Calculated properties

Formula, Symmetry, Case, Method, Remark, Result
Zr2CN, "P4/mmm, No. 123", -, DFT-r2SCAN, 100% if the elements aren't told apart, percentage of total facet area from the dominant form in the equilibrium morphology 68 %
Rb2Ni9In8Ga3, "R-3m, No. 166", -, r2SCAN+rVV10, -, percentage of total facet area from the dominant form in the equilibrium morphology 84 %; degree of flatness of the equilibrium particle shape 9.49; elongation ratio of the Wulff shape 1
KSc9Zr4O2, "P-6m2, No. 187", -, DFT-r2SCAN, -, percentage of total facet area from the dominant form in the equilibrium morphology 70 %; elongation ratio of the Wulff shape 1; formation energy of a 5-nanometer particle -0.576 eV per atom
Ta18Nb8HgBi4, "P4/mmm, No. 123", face: (1 1 0), DFT-r2SCAN, -, percentage of total facet area from the dominant form in the equilibrium morphology 89 %; degree of flatness of the equilibrium particle shape 14.73; elongation ratio of the Wulff shape 1; equilibrium morphology sphericity 0.35; area fraction of {110} facets in the Wulff shape 3 %
RbNa2Al4Hf6N13, P-3m1, -, r2SCAN+rVV10, -, percentage of total facet area from the dominant form in the equilibrium morphology 64 %; elongation ratio of the Wulff shape 1; formation energy of a 5-nanometer particle -1.473 eV per atom
KHf4N5, R-3m, -, r2SCAN+rVV10, -, percentage of total facet area from the dominant form in the equilibrium morphology 47 %; elongation ratio of the Wulff shape 1; equilibrium morphology sphericity 0.75; formation energy of a 5-nanometer particle -1.636 eV per atom
LaAlBr6, "P-1, No. 2", -, DFT-r2SCAN, -, percentage of total facet area from the dominant form in the equilibrium morphology 74 %
CuCo2O4H, "P321, No. 150", -, r2SCAN+U, -, percentage of total facet area from the dominant form in the equilibrium morphology 54 %; elongation ratio of the Wulff shape 1
TiClF3, "I4_1/a, No. 88", -, DFT-r2SCAN, with most of the surface rearranged, percentage of total facet area from the dominant form in the equilibrium morphology 89 %; degree of flatness of the equilibrium particle shape 1; elongation ratio of the Wulff shape 1.15; equilibrium morphology sphericity 0.88; formation energy of a 5-nanometer particle -3.159 eV per atom
Rb2Ca3Si4Te4O24, "R-3, No. 148", -, r2SCAN+rVV10, -, percentage of total facet area from the dominant form in the equilibrium morphology 73 %
GeTa2O6, "Cc, No. 9", -, r2SCAN+rVV10, -, percentage of total facet area from the dominant form in the equilibrium morphology 40 %
Li2MgSn6B16N16Se14, "P3, No. 143", -, r2SCAN+rVV10, -, percentage of total facet area from the dominant form in the equilibrium morphology 83 %; elongation ratio of the Wulff shape 1
Zr8Ga3Ge11BiTe, "Amm2, No. 38", -, DFT-r2SCAN, -, percentage of total facet area from the dominant form in the equilibrium morphology 88 %
RbNa2Li9Si12O30, "C2/m, No. 12", face: (0 1 1), r2SCAN+rVV10, -, percentage of total facet area from the dominant form in the equilibrium morphology 64 %
Mn2Fe3, "C2/c, No. 15", -, DFT-r2SCAN, 45% if the elements aren't told apart, percentage of total facet area from the dominant form in the equilibrium morphology 25 %
InGaTa4Te4, P2/m, -, DFT-r2SCAN, with most of the surface rearranged, percentage of total facet area from the dominant form in the equilibrium morphology 49 %
Li2Ni4O5, P63mc, -, r2SCAN+U+rVV10, -, percentage of total facet area from the dominant form in the equilibrium morphology 77 %; elongation ratio of the Wulff shape 1
RbSc4TaB8O2, "R-3m, No. 166", -, r2SCAN+rVV10, -, percentage of total facet area from the dominant form in the equilibrium morphology 79 %; elongation ratio of the Wulff shape 1; equilibrium morphology sphericity 0.50; formation energy of a 5-nanometer particle -1.290 eV per atom
GeI2, "P-3m1, No. 164", -, r2SCAN+rVV10, -, percentage of total facet area from the dominant form in the equilibrium morphology 40 %; degree of flatness of the equilibrium particle shape 1.86; elongation ratio of the Wulff shape 1; equilibrium morphology sphericity 0.88
α-HfW2O8, -, -, DFT-r2SCAN, -, percentage of total facet area from the dominant form in the equilibrium morphology 40 %; degree of flatness of the equilibrium particle shape 1; elongation ratio of the Wulff shape 1; equilibrium morphology sphericity 0.95; formation energy of a 5-nanometer particle -2.587 eV per atom
SnSiO3, "P2/c, No. 13", -, DFT-PBEsol, with most of the surface rearranged, percentage of total facet area from the dominant form in the equilibrium morphology 30 %; degree of flatness of the equilibrium particle shape 1.1; equilibrium morphology sphericity 0.89
TlCoFe2Te3, P21/m, -, DFT-r2SCAN, 57% if the elements aren't told apart, percentage of total facet area from the dominant form in the equilibrium morphology 21 %
Ir2AgP2Cl, "I4/mmm, No. 139", face: (0 0 1), DFT-r2SCAN, -, percentage of total facet area from the dominant form in the equilibrium morphology 69 %; elongation ratio of the Wulff shape 1; formation energy of a 5-nanometer particle -0.441 eV per atom; area fraction of {001} facets in the Wulff shape 69 %
V2W3MoO17, P-1, -, DFT-r2SCAN, -, percentage of total facet area from the dominant form in the equilibrium morphology 40 %; degree of flatness of the equilibrium particle shape 1.33
BaNi3Co2O10, "C2/m, No. 12", face: (1 3 -1), r2SCAN+U+rVV10, -, percentage of total facet area from the dominant form in the equilibrium morphology 46 %; degree of flatness of the equilibrium particle shape 2.14; proportion of the surface exposed as {13−1} planes in the Wulff construction 0.00 %
Hf4ZrN5, I4/m, -, DFT-r2SCAN, 100% if the elements aren't told apart, percentage of total facet area from the dominant form in the equilibrium morphology 67 %
CsZr27Bi18N18, "P3m1, No. 156", -, DFT-r2SCAN, -, percentage of total facet area from the dominant form in the equilibrium morphology 78 %; degree of flatness of the equilibrium particle shape 7.49; elongation ratio of the Wulff shape 1; formation energy of a 5-nanometer particle -1.122 eV per atom
Cs2Li7Sb3, "R3m, No. 160", -, r2SCAN+rVV10, -, percentage of total facet area from the dominant form in the equilibrium morphology 78 %; elongation ratio of the Wulff shape 1
CsNaCa2Re2O10, "P4/nmm, No. 129", -, DFT-r2SCAN, -, percentage of total facet area from the dominant form in the equilibrium morphology 64 %; degree of flatness of the equilibrium particle shape 4.64; elongation ratio of the Wulff shape 1; formation energy of a 5-nanometer particle -2.296 eV per atom
TiV5C6, C2/m, -, DFT-r2SCAN, 100% if the elements aren't told apart, percentage of total facet area from the dominant form in the equilibrium morphology 67 %
Na2Ni7O14, "R-3, No. 148", -, r2SCAN+U, with most of the surface rearranged, percentage of total facet area from the dominant form in the equilibrium morphology 56 %; elongation ratio of the Wulff shape 1
Ag12Te, "P4/nmm, No. 129", -, r2SCAN+rVV10, with most of the surface rearranged, percentage of total facet area from the dominant form in the equilibrium morphology 74 %; elongation ratio of the Wulff shape 1